Calculated properties

r²SCAN+rVV10 gives C12H15N3S2 (Cc) an incompressibility of 12 GPa.